Relaxed structures from a DFT study of these cases:
- Sc in place of one Mo atom in the top plane of the Mo(100) surface
- Sc in place of one Mo atom 1.4 Å below the Mo(100) surface
- Sc in place of one Mo atom 3.0 Å below the Mo(100) surface
- Sc in place of one Mo atom 4.6 Å below the Mo(100) surface

They can include metastable forms, forms that only their symmetry keeps from distorting, and reference structures, such as a clean host or a free molecule. Many lattices were held, and may come from another functional. Learned potentials proposed many of the starting structures, and made any amorphous part.

A slab (55 Mo and 1 Sc atoms), relaxed in rev-vdW-DF2 with the first 16 atoms held:
56
Lattice="8.9059 0 0 0 8.9059 0 0 0 22.9" pbc="T T F"
Mo 2.227 0 5.5
Mo 6.679 0 5.5
Mo 0 2.227 5.5
Mo 4.453 2.227 5.5
Mo 2.227 4.453 5.5
Mo 6.679 4.453 5.5
Mo 0 6.679 5.5
Mo 4.453 6.679 5.5
Mo 0 0 7.074
Mo 4.453 0 7.074
Mo 2.227 2.227 7.074
Mo 6.679 2.227 7.074
Mo 0 4.453 7.074
Mo 4.453 4.453 7.074
Mo 2.227 6.679 7.074
Mo 6.679 6.679 7.074
Mo 2.228 0 8.62
Mo 4.452 2.226 8.63
Mo 8.903 2.226 8.622
Mo 2.228 4.453 8.62
Mo 6.681 4.454 8.626
Mo 0 6.679 8.64
Mo 4.453 6.679 8.638
Mo 6.681 8.905 8.626
Mo 2.227 2.226 10.214
Mo 6.674 2.227 10.213
Mo 0.001 4.455 10.209
Mo 4.452 4.461 10.208
Mo 2.235 6.679 10.21
Mo 6.677 6.679 10.192
Mo 0.001 8.904 10.209
Mo 4.452 8.898 10.207
Mo 2.235 0.001 11.758
Mo 6.674 0.003 11.776
Mo 0.008 2.226 11.77
Mo 4.437 2.226 11.767
Mo 6.674 4.45 11.776
Mo 2.235 4.452 11.758
Mo 0.005 6.679 11.798
Mo 4.446 6.679 11.824
Mo 6.664 6.68 13.314
Mo 0.038 0.012 13.361
Mo 4.445 0.022 13.373
Mo 2.221 2.227 13.402
Mo 6.649 2.227 13.377
Mo 0.038 4.441 13.361
Mo 4.445 4.431 13.373
Mo 2.227 6.68 13.388
Mo 2.285 4.483 14.745
Mo 2.285 8.875 14.745
Mo 4.392 2.227 14.767
Mo 8.686 2.226 14.799
Mo 6.924 4.499 14.805
Mo 8.634 6.679 14.842
Mo 6.923 8.858 14.805
Sc 4.517 6.68 15.222

A slab (55 Mo and 1 Sc atoms), relaxed in rev-vdW-DF2 with the first 16 atoms held:
56
Lattice="8.9059 0 0 0 8.9059 0 0 0 22.9" pbc="T T F"
Mo 2.227 0 5.5
Mo 6.679 0 5.5
Mo 0 2.227 5.5
Mo 4.453 2.227 5.5
Mo 2.227 4.453 5.5
Mo 6.679 4.453 5.5
Mo 0 6.679 5.5
Mo 4.453 6.679 5.5
Mo 0 0 7.074
Mo 4.453 0 7.074
Mo 2.227 2.227 7.074
Mo 6.679 2.227 7.074
Mo 0 4.453 7.074
Mo 4.453 4.453 7.074
Mo 2.227 6.679 7.074
Mo 6.679 6.679 7.074
Mo 2.227 0.003 8.622
Mo 6.679 0.001 8.633
Mo 0.005 2.229 8.611
Mo 4.45 2.226 8.622
Mo 2.224 4.448 8.611
Mo 6.677 4.452 8.625
Mo 0.001 6.682 8.625
Mo 4.452 6.68 8.633
Mo 0.004 0 10.214
Mo 2.228 2.225 10.239
Mo 6.68 2.225 10.217
Mo 4.453 4.449 10.214
Mo 8.902 4.457 10.213
Mo 2.228 6.678 10.217
Mo 6.679 6.68 10.203
Mo 4.454 8.905 10.205
Mo 8.898 2.237 11.735
Mo 2.216 4.461 11.735
Mo 4.473 2.227 11.769
Mo 6.669 4.465 11.771
Mo 4.472 6.68 11.791
Mo 8.894 6.689 11.771
Mo 2.226 8.885 11.769
Mo 6.679 8.886 11.791
Mo 6.712 2.238 13.331
Mo 2.215 6.647 13.331
Mo 4.439 0.014 13.36
Mo 0.003 0.066 13.386
Mo 0.012 4.442 13.399
Mo 4.387 4.45 13.386
Mo 6.718 6.64 13.371
Sc 2.234 2.219 13.505
Mo 8.717 2.371 14.82
Mo 6.41 4.415 14.83
Mo 2.084 4.643 14.819
Mo 0.037 6.95 14.83
Mo 4.817 2.207 14.883
Mo 4.648 6.844 14.85
Mo 2.245 8.542 14.882
Mo 6.517 8.708 14.85

A slab (55 Mo and 1 Sc atoms), relaxed in rev-vdW-DF2 with the first 16 atoms held:
56
Lattice="8.9059 0 0 0 8.9059 0 0 0 22.9" pbc="T T F"
Mo 2.227 0 5.5
Mo 6.679 0 5.5
Mo 0 2.227 5.5
Mo 4.453 2.227 5.5
Mo 2.227 4.453 5.5
Mo 6.679 4.453 5.5
Mo 0 6.679 5.5
Mo 4.453 6.679 5.5
Mo 0 0 7.074
Mo 4.453 0 7.074
Mo 2.227 2.227 7.074
Mo 6.679 2.227 7.074
Mo 0 4.453 7.074
Mo 4.453 4.453 7.074
Mo 2.227 6.679 7.074
Mo 6.679 6.679 7.074
Mo 2.227 0 8.627
Mo 6.683 0 8.648
Mo 4.449 2.225 8.629
Mo 8.905 2.224 8.628
Mo 2.227 4.453 8.648
Mo 6.682 4.453 8.646
Mo 4.449 6.681 8.629
Mo 8.905 6.681 8.628
Mo 0.013 0 10.216
Mo 4.44 0 10.217
Mo 2.227 2.215 10.217
Mo 6.678 2.186 10.191
Mo 0.042 4.453 10.188
Mo 4.412 4.453 10.189
Mo 2.227 6.691 10.217
Mo 6.678 6.72 10.191
Mo 2.225 0 11.783
Mo 6.686 0 11.789
Mo 4.449 2.223 11.786
Mo 8.899 2.228 11.78
Mo 2.232 4.453 11.792
Sc 6.687 4.453 11.799
Mo 4.449 6.683 11.786
Mo 8.899 6.678 11.78
Mo 0.016 0 13.395
Mo 4.467 0 13.381
Mo 2.206 2.22 13.383
Mo 6.671 2.196 13.419
Mo 0.048 4.453 13.419
Mo 4.444 4.453 13.408
Mo 2.206 6.686 13.383
Mo 6.671 6.71 13.419
Mo 2.429 0 14.821
Mo 6.837 0 14.823
Mo 4.239 2.21 14.825
Mo 8.757 2.215 14.812
Mo 2.421 4.453 14.83
Mo 6.866 4.453 14.818
Mo 4.239 6.696 14.825
Mo 8.757 6.69 14.812

A slab (55 Mo and 1 Sc atoms), relaxed in rev-vdW-DF2 with the first 16 atoms held:
56
Lattice="8.9059 0 0 0 8.9059 0 0 0 22.9" pbc="T T F"
Mo 2.227 0 5.5
Mo 6.679 0 5.5
Mo 0 2.227 5.5
Mo 4.453 2.227 5.5
Mo 2.227 4.453 5.5
Mo 6.679 4.453 5.5
Mo 0 6.679 5.5
Mo 4.453 6.679 5.5
Mo 0 0 7.074
Mo 4.453 0 7.074
Mo 2.227 2.227 7.074
Mo 6.679 2.227 7.074
Mo 0 4.453 7.074
Mo 4.453 4.453 7.074
Mo 2.227 6.679 7.074
Mo 6.679 6.679 7.074
Mo 2.263 0 8.615
Mo 6.647 0 8.613
Mo 4.451 2.236 8.632
Mo 8.903 2.262 8.612
Mo 2.237 4.453 8.633
Mo 6.673 4.453 8.631
Mo 8.903 6.644 8.612
Mo 4.451 6.669 8.632
Mo 4.454 0 10.218
Sc 8.905 0 10.226
Mo 2.225 2.226 10.218
Mo 6.677 2.227 10.219
Mo 4.453 4.453 10.218
Mo 8.905 4.453 10.219
Mo 2.225 6.679 10.217
Mo 6.677 6.679 10.219
Mo 2.277 0 11.805
Mo 6.649 0 11.812
Mo 4.446 2.239 11.783
Mo 8.9 2.271 11.81
Mo 2.244 4.453 11.781
Mo 6.672 4.453 11.787
Mo 8.9 6.635 11.81
Mo 4.447 6.667 11.783
Mo 0.027 0 13.376
Mo 4.466 0.001 13.368
Mo 2.204 2.229 13.388
Mo 6.648 2.229 13.387
Mo 0.024 4.453 13.377
Mo 4.471 4.453 13.387
Mo 2.204 6.678 13.387
Mo 6.648 6.676 13.386
Mo 2.447 0.001 14.84
Mo 4.239 2.216 14.82
Mo 8.665 2.212 14.842
Mo 2.429 4.454 14.814
Mo 6.904 4.452 14.828
Mo 4.239 6.691 14.819
Mo 8.664 6.692 14.842
Mo 6.938 8.904 14.84
